Compound; Space group; Case; Method; Remark; Shortest F–F distance [Å]; d_min(F–Ru) [Å]; d_min(F–Al) [Å]; Shortest Ru–Ru distance [Å]; d_min(Ru–Al) [Å]; Shortest Al–Al distance [Å]
ruthenium aluminide (RuAl); Pm-3m; fluorine atoms randomly occupying ruthenium lattice sites, c = 6.1/100 per lattice site, or 12% relative to Ru sites only; PBEsol; "many defects may have changed form on relaxing; not fully relaxed"; 2.28; 2.27; 1.75; 2.58; 2.42; 2.75